Computed values

[r2SCAN] Mo at an Nb site in a-Ni₆₀Nb₄₀, site-averaged (remark: not checked against measurements; a learned potential made the glass; some hops differ from the host atom's; only 2 sites gave a value; sites were chosen for an easy hop of the host's atom): solute–vacancy binding energy for an adjacent Nb vacancy (positive = attraction) = -0.16 eV